First-principles data

When BeSn2OF4 [P-1] is calculated with r2SCAN+rVV10 with independent particles and HSE06's gap, the independent-particle electronic dielectric constant is 3.62, the Abbe value is 20.0, the polarization anisotropy of the absorption onset is 0.36 eV and the absorption coefficient at 589 nm is 0.00 per μm.

When ScTa2O2N3 [Cmcm] is calculated with r2SCAN with independent particles and HSE06's gap, the independent-particle electronic dielectric constant is 6.46, the polarization anisotropy of the absorption onset is 0.86 eV, the theoretical maximum solar cell efficiency for a film 500 nm thick is 9.8 % and the absorption coefficient at 589 nm is 0.00 per μm.

We ran an independent-particle absorption spectrum (r2SCAN, shifted to HSE06's gap) on KICl2 [R-3m] and found that its independent-particle electronic dielectric constant is 2.90 and its calculated absorption onset offset E_onset − E_g is 0.52 eV.

When CsF3 [Cmcm] is calculated with r2SCAN with independent particles and HSE06's gap, the independent-particle electronic dielectric constant is 3.12, the polarization anisotropy of the absorption onset is 0.33 eV and the absorption coefficient at 589 nm is 0.00 per μm.

When Sr2ZnMoO6 [I4/m] is calculated with r2SCAN with independent particles and HSE06's gap, the independent-particle electronic dielectric constant is 4.89, the Abbe value is 16.6, the polarization anisotropy of the absorption onset is 0.02 eV and the absorption coefficient at 589 nm is 0.00 per μm.

We ran an independent-particle absorption spectrum (r2SCAN, shifted to HSE06's gap) on BaSb2O6 [P-31m] and found that its independent-particle electronic dielectric constant is 3.19, its Abbe value is 44.7, its polarization anisotropy of the absorption onset is 0.02 eV and its calculated absorption onset offset E_onset − E_g is 0.53 eV.

When RbBr2F [P4/mmm] is calculated with r2SCAN with independent particles and HSE06's gap, the independent-particle electronic dielectric constant is 3.36, the polarization anisotropy of the absorption onset is 1.29 eV, the theoretical maximum solar cell efficiency for a film 500 nm thick is 0.6 % and the absorption coefficient at 589 nm is 0.00 per μm.

We ran r2SCAN with independent particles and r2SCAN's gap on rhombohedral SrUO4 and found that its independent-particle electronic dielectric constant is 6.00 and its polarization anisotropy of the absorption onset is 0.19 eV.

When SnSb2Te4 [R-3m] is calculated with r2SCAN+rVV10 with independent particles and HSE06's gap, the independent-particle electronic dielectric constant is 41.78, the polarization anisotropy of the absorption onset is 0.06 eV and the absorption coefficient at 589 nm is 105.74 per μm.

When RbVNF3 [P4mm] is calculated with an independent-particle absorption spectrum (r2SCAN, shifted to HSE06's gap), the independent-particle electronic dielectric constant is 2.76, the Abbe value is 36.9, the polarization anisotropy of the absorption onset is 0.55 eV and the calculated absorption onset offset E_onset − E_g is 2.15 eV.

We ran r2SCAN+rVV10 with independent particles and HSE06's gap on AsTeI [P-3m1] and found that its independent-particle electronic dielectric constant is 15.76, its polarization anisotropy of the absorption onset is 0.07 eV and its absorption coefficient at 589 nm is 25.16 per μm.

We ran r2SCAN with independent particles and HSE06's gap on CsTl(NO3)2 [Pmm2] (gap: HSE06, wavelength: 589, thickness: 500) and found that its independent-particle electronic dielectric constant is 2.92.

We ran r2SCAN with independent particles and HSE06's gap on ScSBr [Cmcm] and found that its independent-particle electronic dielectric constant is 4.57, its Abbe value is 11.7, its polarization anisotropy of the absorption onset is 0.41 eV and its absorption coefficient at 589 nm is 0.00 per μm.

We ran r2SCAN+rVV10 with independent particles and G0W0's gap on LiVRhGa [F-43m] (gap: G0W0, wavelength: 589, thickness: 500) and found that its independent-particle electronic dielectric constant is 32.16.

We ran r2SCAN with independent particles and HSE06's gap on Hg3Sb2OF6 [C2] and found that its independent-particle electronic dielectric constant is 3.76, its polarization anisotropy of the absorption onset is 0.89 eV, its theoretical maximum solar cell efficiency for a film 500 nm thick is 3.6 % and its absorption coefficient at 589 nm is 0.00 per μm.

We ran r2SCAN with independent particles and HSE06's gap on rock-salt SrS and found that its independent-particle electronic dielectric constant is 4.24, its Abbe value is 19.0, its polarization anisotropy of the absorption onset is 0.00 eV and its absorption coefficient at 589 nm is 0.00 per μm. In the lab, SrS (Fm-3m) shows an electronic permittivity of 4.4 (rock-salt).

We ran an independent-particle absorption spectrum (r2SCAN, shifted to HSE06's gap) on CaGa2P2 [P6_3/mmc] and found that its independent-particle electronic dielectric constant is 10.17, its long-wavelength birefringence in the independent-particle approximation is 0.107, its n(0) (IPA) is 3.19, its polarization anisotropy of the absorption onset is 0.61 eV and its calculated absorption onset offset E_onset − E_g is 1.06 eV.

We ran r2SCAN with independent particles and HSE06's gap on pyrochlore Cd2Nb2O7 and found that its independent-particle electronic dielectric constant is 5.21, its Abbe value is 18.9, its polarization anisotropy of the absorption onset is 0.00 eV and its absorption coefficient at 589 nm is 0.00 per μm.

We ran r2SCAN+rVV10 with independent particles and r2SCAN+rVV10's gap on Li4CdN2 [R3m] and found that its independent-particle electronic dielectric constant is 7.23 and its polarization anisotropy of the absorption onset is 0.14 eV.

When 2H-LiNbS2 [P6_3/mmc] is calculated with an independent-particle absorption spectrum (r2SCAN+D3, shifted to HSE06's gap), the independent-particle electronic dielectric constant is 11.17, the polarization anisotropy of the absorption onset is 0.25 eV and the calculated absorption onset offset E_onset − E_g is 0.88 eV.

When CsRb2OBr [P4/mmm] is calculated with r2SCAN+rVV10 with independent particles and r2SCAN+rVV10's gap, the independent-particle electronic dielectric constant is 3.10 and the polarization anisotropy of the absorption onset is 1.48 eV.

We ran r2SCAN+rVV10 with independent particles and r2SCAN+rVV10's gap on Ga2Se2S [Cc] and found that its independent-particle electronic dielectric constant is 7.01 and its polarization anisotropy of the absorption onset is 0.33 eV.

When Ba3Si2O4Te3 [R3m] is calculated with r2SCAN with independent particles and G0W0's gap, the independent-particle electronic dielectric constant is 4.28, the Abbe value is 21.9, the polarization anisotropy of the absorption onset is 0.18 eV and the absorption coefficient at 285 nm is 0.86 per μm.

When Rb6(TeO3)TeF2 [P3m1] is calculated with r2SCAN with independent particles and HSE06's gap, the independent-particle electronic dielectric constant is 3.16, the Abbe value is 8.3, the polarization anisotropy of the absorption onset is 0.15 eV, the theoretical maximum solar cell efficiency for a film 500 nm thick is 4.3 % and the absorption coefficient at 589 nm is 0.00 per μm.

We ran r2SCAN with independent particles and HSE06's gap on Hg2GeO4 [Fddd] and found that its independent-particle electronic dielectric constant is 4.29, its polarization anisotropy of the absorption onset is 0.43 eV, its theoretical maximum solar cell efficiency for a film 500 nm thick is 5.6 % and its absorption coefficient at 589 nm is 0.00 per μm.

When LiSr2ReO6 [R-3] is calculated with r2SCAN with independent particles and HSE06's gap, the independent-particle electronic dielectric constant is 4.92, the Abbe value is 13.1, the polarization anisotropy of the absorption onset is 0.01 eV, the theoretical maximum solar cell efficiency for a film 500 nm thick is 1.1 % and the absorption coefficient at 589 nm is 0.00 per μm.

We ran r2SCAN with independent particles and HSE06's gap on mixed-valence perovskite CsAuCl3 (gap: HSE06, wavelength: 589, thickness: 30) and found that its independent-particle electronic dielectric constant is 6.73.

We ran an independent-particle absorption spectrum (r2SCAN, shifted to HSE06's gap) on KNaAu2H6 [P4/nmm] and found that its independent-particle electronic dielectric constant is 8.78, its long-wavelength birefringence in the independent-particle approximation is 0.840, its n(0) (IPA) is 2.96, its polarization anisotropy of the absorption onset is 0.77 eV and its calculated absorption onset offset E_onset − E_g is 0.05 eV.

When InGaO3 II is calculated with r2SCAN+rVV10 with independent particles and HSE06's gap, the independent-particle electronic dielectric constant is 3.76, the Abbe value is 30.8, the polarization anisotropy of the absorption onset is 0.58 eV and the absorption coefficient at 589 nm is 0.00 per μm.

We ran r2SCAN+rVV10 with independent particles and HSE06's gap on Li4CaSn4Te7 [P-3m1] and found that its independent-particle electronic dielectric constant is 14.29, its polarization anisotropy of the absorption onset is 0.12 eV, its theoretical maximum solar cell efficiency for a film 30 nm thick is 13.9 % and its absorption coefficient at 589 nm is 22.88 per μm.

When Sn2P2Se6 [P2_1/c] is calculated with r2SCAN+rVV10 with independent particles and HSE06's gap, the independent-particle electronic dielectric constant is 9.92, the polarization anisotropy of the absorption onset is 0.35 eV and the absorption coefficient at 589 nm is 1.84 per μm.

We ran an independent-particle absorption spectrum (r2SCAN, shifted to HSE06's gap) on Hg4ScF5 [Cmmm] and found that its independent-particle electronic dielectric constant is 6.09 and its calculated absorption onset offset E_onset − E_g is 1.36 eV.